First-principles data

With r²SCAN, we obtain for Pt2RhMn (space group P4/mmm, #123) a Mn-projected spin moment magnitude from a calculation with spin-orbit coupling of 3.97 μB.
With r²SCAN, we obtain for MnHfAs2 (space group P-3m1, #164) a Mn-projected spin moment magnitude from a calculation with spin-orbit coupling of 4.02 μB and a total spin magnetic moment with spin-orbit coupling of 4.11 μB per formula unit.
With r2SCAN+rVV10, we obtain for Sr2PuCl8 (space group C2/m) a Pu-projected spin moment magnitude from a calculation with spin-orbit coupling of 3.64 μB and a total spin magnetic moment with spin-orbit coupling of 3.86 μB per formula unit.
Calculations on PaLa3Cs4S8 (space group R-3m, #166) with r2SCAN+rVV10 yield a Pa-projected spin moment magnitude from a calculation with spin-orbit coupling of 0.97 μB.
With r2SCAN+rVV10, we obtain for UCa2Rb3Te6 (space group C2/m, #12) a U-projected spin moment magnitude from a calculation with spin-orbit coupling of 1.52 μB.
Calculations on Pt4RhNi3 (space group I4/mmm, #139) with r²SCAN yield a Ni-projected spin moment magnitude from a calculation with spin-orbit coupling of 0.97 μB, a Rh-projected spin moment magnitude from a calculation with spin-orbit coupling of 0.57 μB, a Pt-projected spin moment magnitude from a calculation with spin-orbit coupling of 0.34 μB and a total spin magnetic moment with spin-orbit coupling of 4.58 μB per formula unit.
Calculations on Pt9Co2Cr (space group P4/mmm, #123) with r²SCAN yield a Cr-projected spin moment magnitude from a calculation with spin-orbit coupling of 3.16 μB and a Co-projected spin moment magnitude from a calculation with spin-orbit coupling of 2.30 μB.
With r2SCAN+U, we obtain for ReCrRbO6 (space group C2, #5) a Cr-projected spin moment magnitude from a calculation with spin-orbit coupling of 1.69 μB and a total spin magnetic moment with spin-orbit coupling of 2.00 μB per formula unit.
Calculations on MnPbKBr5 (space group C2/c, #15) with r2SCAN+U+rVV10 yield a Mn-projected spin moment magnitude from a calculation with spin-orbit coupling of 4.42 μB.
Calculations on SnMnMgCl6 (space group P-31c, #163) with r2SCAN+U+rVV10 yield a Mn-projected spin moment magnitude from a calculation with spin-orbit coupling of 4.48 μB.
Calculations on Na3ReBr8 (space group C222) with r2SCAN+rVV10 yield a Re-projected spin moment magnitude from a calculation with spin-orbit coupling of 1.67 μB and a total spin magnetic moment with spin-orbit coupling of 2.44 μB per formula unit.
Calculations on IrCoCa3O6 (space group C2/c, #15) with r2SCAN+U yield a Co-projected spin moment magnitude from a calculation with spin-orbit coupling of 2.60 μB.
With r²SCAN, we obtain for NpNi2Na2S4 (space group C2/m, #12) a Ni-projected spin moment magnitude from a calculation with spin-orbit coupling of 0.84 μB and a Np-projected spin moment magnitude from a calculation with spin-orbit coupling of 2.83 μB.
Calculations on Zr2NpCaO8 (space group Cmmm, #65) with r²SCAN yield a Np-projected spin moment magnitude from a calculation with spin-orbit coupling of 0.93 μB.
Calculations on CoTi3Hf3Te2 (space group P-62m, #189) with r²SCAN yield a Co-projected spin moment magnitude from a calculation with spin-orbit coupling of 0.44 μB.
Calculations on GdBa4SbO8 (space group Cmmm, #65) with r²SCAN yield a Gd-projected spin moment magnitude from a calculation with spin-orbit coupling of 6.80 μB and a total spin magnetic moment with spin-orbit coupling of 6.97 μB per formula unit.
Calculations on Bi3Pd12Cr (space group P4/mmm, #123) with r²SCAN yield a Cr-projected spin moment magnitude from a calculation with spin-orbit coupling of 3.55 μB.
Calculations on Sr4SbAsN (space group Cmcm, #63) with r2SCAN+rVV10 yield a N-projected spin moment magnitude from a calculation with spin-orbit coupling of 0.40 μB and a total spin magnetic moment with spin-orbit coupling of 0.43 μB per formula unit.
With r²SCAN, we obtain for SnAlTi2 (space group P4/mmm, #123) a Ti-projected spin moment magnitude from a calculation with spin-orbit coupling of 0.26 μB.
Calculations on PaCeS3 (space group Pnma, #62) with r²SCAN yield a Ce-projected spin moment magnitude from a calculation with spin-orbit coupling of 1.05 μB and a Pa-projected spin moment magnitude from a calculation with spin-orbit coupling of 0.96 μB.
With r²SCAN, we obtain for TaCoRuPt (space group Pmmm) a Co-projected spin moment magnitude from a calculation with spin-orbit coupling of 1.58 μB.
With r²SCAN, we obtain for Np2Rb5F12 (space group C2/m, #12) a Np-projected spin moment magnitude from a calculation with spin-orbit coupling of 2.90 μB and a total spin magnetic moment with spin-orbit coupling of 6.74 μB per formula unit.
With r²SCAN, we obtain for Pu3RbCs2F12 (space group R-3m, #166) a Pu-projected spin moment magnitude from a calculation with spin-orbit coupling of 4.16 μB and a total spin magnetic moment with spin-orbit coupling of 14.58 μB per formula unit.
Calculations on Fe4Ir2GaGe (space group P-4m2) with r²SCAN yield an Ir-projected spin moment magnitude from a calculation with spin-orbit coupling of 0.34 μB and a total spin magnetic moment with spin-orbit coupling of 11.14 μB per formula unit.